Computed values

[CHGNet 0.3.0 (machine-learned potential)] Ge3Si3N8 (Cc), +2% biaxial strain in the (001) plane: strain energy E_s = 8.203 meV/atom, mean in-plane stress (negative in compression) = 5.490 GPa
[r2SCAN meta-GGA] sodium oxide (Pnma), +3% uniaxial strain along [100], other dimensions held: strain energy E_s = 3.565 meV/atom, uniaxial tensile stress (negative in compression) = 2.883 GPa
[PET-OMAD-S+D3(BJ) (machine-learned potential)] Mo4S5Se3 (Pm), -2.4% biaxial strain in the (001) plane, other dimensions held: strain energy E_s = 18.28 meV/atom, mean in-plane stress (negative in compression) = -7.449 GPa
[PET-MAD-S 1.6+D3(BJ) (machine-learned potential)] SnGeSi8C10 (Pm), +5.4% shear strain between [001] and [010]: strain energy E_s = 13.33 meV/atom, shear stress τ = 7.257 GPa
[DFT (PBEsol)] zinc-blende BeSe (F-43m), +4.5% shear strain between [110] and [001]: strain energy E_s = 7.163 meV/atom, shear stress τ = 3.015 GPa
[r2SCAN meta-GGA] MgZnHf2O6 (R3), -0.8% biaxial strain in the (0001) plane: strain energy E_s = 1.983 meV/atom, mean in-plane stress (negative in compression) = -3.296 GPa
[PET-OMat-S (machine-learned potential)] ZrTiGe2Si2 (C2), +1% biaxial strain in the (001) plane: strain energy E_s = 2.309 meV/atom, mean in-plane stress (negative in compression) = 2.215 GPa
[DFT (PBE)] NaBaZrBiO6 (F-43m), -1.2% biaxial strain in the (001) plane: strain energy E_s = 4.410 meV/atom, mean in-plane stress (negative in compression) = -3.921 GPa
[DFT (PBEsol)] GST124, two-dimensional (2D) nanosheet, +3% biaxial strain in its plane: strain energy E_s = 12.99 meV/atom, avg. in-plane σ_2D (tension > 0) = 3.046 N/m
[r2SCAN meta-GGA] α-PbO2-type tin dioxide (Pbcn), -0.75% uniaxial strain along [100]: strain energy E_s = 0.332 meV/atom, uniaxial tensile stress (negative in compression) = -1.150 GPa
[SevenNet-0 (machine-learned potential)] HfW2TiSi4 (Pm), +1% biaxial strain in the (001) plane: strain energy E_s = 0.859 meV/atom, mean in-plane stress (negative in compression) = 0.954 GPa
[DFT (PBEsol)] BaLa2ZrO6 (P21/c), -1% uniaxial strain along [010]: strain energy E_s = 0.293 meV/atom, uniaxial tensile stress (negative in compression) = -0.539 GPa
[rigid-ion Morse (force field)] MgZn5O6 (R3), +2% biaxial strain in the (0001) plane, other dimensions held: strain energy E_s = 9.439 meV/atom, mean in-plane stress (negative in compression) = 6.129 GPa
[DFT-LDA] Al2SeS (P3m1), -0.8% biaxial strain in the (0001) plane: strain energy E_s = 1.372 meV/atom, mean in-plane stress (negative in compression) = -1.075 GPa
[PET-MAD-S 1.6 (machine-learned potential)] Ta3Ti2V2C7 (R-3m), +1.5% biaxial strain in the (11-20) plane: strain energy E_s = 6.681 meV/atom, mean in-plane stress (negative in compression) = 6.842 GPa
[rigid-ion Morse (force field)] high-temperature clinoenstatite (MgSiO3) (C2/c), -1.5% biaxial strain in the (001) plane: strain energy E_s = 2.504 meV/atom, mean in-plane stress (negative in compression) = -2.520 GPa
[DFT (PBEsol)] olivine-type magnesium thioaluminate, +1.5% biaxial strain in the (010) plane: strain energy E_s = 3.710 meV/atom, mean in-plane stress (negative in compression) = 2.104 GPa
[MACE-MPA-0+D3(BJ) (machine-learned potential)] 1T-tin disulfide, +2.25% shear strain between [11-20] and [0001]: strain energy E_s = 0.464 meV/atom, shear stress τ = 0.296 GPa
[PET-OMat-S (machine-learned potential)] Hg2Zn3SeTe4 (Imm2), +3% biaxial strain in the (001) plane, other dimensions held: strain energy E_s = 14.18 meV/atom, mean in-plane stress (negative in compression) = 2.274 GPa
[MACE-MPA-0 (machine-learned potential)] Fe2CuNi5 (Pmmm), -0.5% biaxial strain in the (001) plane: strain energy E_s = 0.479 meV/atom, mean in-plane stress (negative in compression) = -1.369 GPa
[SevenNet-l3i5 (machine-learned potential)] rhombohedral antimony, -2.25% uniaxial strain along [1-100], other dimensions held: strain energy E_s = 3.396 meV/atom, uniaxial tensile stress (negative in compression) = -1.520 GPa
[PET-MAD-S 1.6 (machine-learned potential)] Mg6CdZnO8 (P4/mmm), +1.5% biaxial strain in the (001) plane, other dimensions held: strain energy E_s = 4.944 meV/atom, mean in-plane stress (negative in compression) = 5.073 GPa
[DFT (PBE)] Pb2Sn2S3Se (Pm), +4.5% shear strain between [010] and [100]: strain energy E_s = 3.565 meV/atom, shear stress τ = 0.958 GPa
[CHGNet 0.3.0 (machine-learned potential)] SiO2 (P6222), +1% uniaxial strain along [0001], other dimensions held: strain energy E_s = 0.777 meV/atom, uniaxial tensile stress (negative in compression) = 1.853 GPa
[SCAN] GeSn5N8 (F-43m), +1.5% uniaxial strain along [001]: strain energy E_s = 1.800 meV/atom, uniaxial tensile stress (negative in compression) = 3.230 GPa
[GFN1-xTB (tight binding)] B2NAs (P-4m2), -0.5% biaxial strain in the (110) plane: strain energy E_s = 0.672 meV/atom, mean in-plane stress (negative in compression) = -2.261 GPa
[PET-MAD-S 1.6 (machine-learned potential)] Sn2Ge3Si3 (Cm), +1% uniaxial strain along [100], other dimensions held: strain energy E_s = 0.924 meV/atom, uniaxial tensile stress (negative in compression) = 1.212 GPa
[CHGNet 0.3.0 (machine-learned potential)] titanium orthosilicate (C2), +1% biaxial strain in the (001) plane: strain energy E_s = 1.520 meV/atom, mean in-plane stress (negative in compression) = 1.172 GPa
[Buckingham (force field)] TiO2 (P3121), -0.8% uniaxial strain along [1-100]: strain energy E_s = 0.127 meV/atom, uniaxial tensile stress (negative in compression) = -0.231 GPa
[SevenNet-l3i5 (machine-learned potential)] VFe2Sn (I4/mmm), +1% biaxial strain in the (100) plane (remark: doubtful): strain energy E_s = 0.873 meV/atom, mean in-plane stress (negative in compression) = 1.056 GPa
[PET-MAD-S 1.6 (machine-learned potential)] AuCuSn2 (P-3m1), +1.5% biaxial strain in the (10-10) plane: strain energy E_s = 3.133 meV/atom, mean in-plane stress (negative in compression) = 1.578 GPa
[PET-MAD-S 1.6 (machine-learned potential)] HfNbSi2C4 (P3m1), +0.75% uniaxial strain along [0001]: strain energy E_s = 0.443 meV/atom, uniaxial tensile stress (negative in compression) = 1.562 GPa